Simulation summary

crystal, space group, system, functional, remark, energy of substitution [eV]
CaPd12Sn3, P4/mmm, "Sb substituting for Sn (site 2 of 2), 1 in 6", MS-PBEl, doubtful: it includes the strain energy of another functional's geometry, 0.27